Simulation summary

## AlIrLi₂O₄ (#10), biaxially strained by -1% in the (100) plane
DFT-r2SCAN results
energy relative to the unstrained cell: 2.403 meV/atom
mean in-plane stress, positive in tension: -4.351 GPa

## Cu2Ni2AsP (P4mm)
PET-OMat-S (machine-learned potential) results
formation energy: -0.18 eV/atom

## thortveitite-type Ca2As2O7 (C2/m)
DFT-r2SCAN results
lowest optical phonon at the zone centre (negative if imaginary): -59.21 cm⁻¹
mean electronic relative permittivity: 2.888
long-wavelength refractive index (mean over directions): 1.699

## Y₂O₂Se (yttrium oxyselenide) (#164)
DFT-PBEsol results
calculated band gap: 2.03 eV

## Hf₅Se₁₂Sn (#22)
DFT-PBEsol results
bulk modulus: 41 GPa

## TiCo2Ni (P4/mmm)
r2SCAN-L results
density of states within about 0.2 eV of the Fermi level: 0.743 states/eV per atom
mean Fermi velocity: 2.630 10⁵ m/s
spin polarisation near the Fermi level: -81.55 %
largest spin moment on one atom: 1.100 μB

## BaSrO4 (Cmmm), -1% biaxial strain in the (100) plane
PBEsol+D3 results
calculated smallest direct gap: 2.389 eV

## 3C-carborundum (#216), sheared by +1.5% between the [110] and [001] axes
DFT-r2SCAN results
static dielectric constant: 9.8
experimental value: unstrained SiC (3C, F-43m): static permittivity = 9.7 (298 K)

## Al₂HgSeTe₃ (#1)
DFT-PBEsol results
remark: without LO-TO splitting
highest zone-center phonon frequency: 345 cm-1

## Li₂MnScSe₄ (#10)
DFT-r2SCAN results
formation energy: -1.41 eV/atom

## ZnCdTe2 (P-4m2), 1 + 1 superlattice
DD-r2SCANH results
calculated band gap: 2.02 eV

## AsGa₄NP₂ (#115)
DFT (LDA) results
calculated band gap: 0.22 eV